Simulation summary

## hexagonal MnTaSe$_{2}$Te$_{2}$ [P$\bar{6}$m2, no. 187], Mg substitutional on Mn ($\mathrm{Mg_{Mn}}$), substituted fraction x = 1/4
MACE-MPA-0 (machine-learned potential) results
remark: not the ground state; doubtful: it includes the strain energy of another functional's geometry
substitution energy: 0.0 eV

## θ-CuGa$_{2}$, Fe substitutional on Cu ($\mathrm{Fe_{Cu}}$), substituted fraction x = 1/8
r2SCAN results
remark: doubtful: it includes the strain energy of another functional's geometry
substitution energy: 0.4 eV

## trigonal Mg$_{3}$SbBi [P3m1, no. 156], In substitutional on Mg ($\mathrm{In_{Mg}}$) (next to 3 Bi and 3 Sb), -0.8% (0001) epitaxial strain, dopant fraction 1/18
PBE+D3(BJ) results
remark: doubtful: it includes the strain energy of another functional's geometry
substitution energy: 0.9 eV

## rhombohedral La$_{2}$Zn$_{17}$ [R$\bar{3}$m, no. 166], Ca substitutional on La ($\mathrm{Ca_{La}}$), substituted fraction x = 1/4
PBEsol results
substitution energy: 0.9 eV

## orthorhombic IrCuAl$_{2}$ [Cmme, no. 67], In substitutional on Al ($\mathrm{In_{Al}}$) (12-fold site), (010) biaxial strain ε$_{∥}$ = +1.2% (ordered-cell indexing), 1 of 16 sublattice sites
PBE results
remark: doubtful: it includes the strain energy of another functional's geometry
substitution energy: 2.0 eV

## cubic Fe$_{7}$Co [Im$\bar{3}$m, no. 229], Ga substitutional on Co ($\mathrm{Ga_{Co}}$), substituted fraction x = 1/4
PBE results
substitution energy: -0.3 eV

## rhombohedral Si$_{2}$GeSn [R3m, no. 160], Ga substitutional on Sn ($\mathrm{Ga_{Sn}}$), substituted fraction x = 1/7
r2SCAN results
remark: doubtful
substitution energy: -0.3 eV

## hexagonal Si$_{2}$CGe [P6$_{3}$mc, no. 186], P substitutional on C ($\mathrm{P_{C}}$), substituted fraction x = 1/8
PBEsol results
remark: doubtful: it includes the strain energy of another functional's geometry
substitution energy: -0.7 eV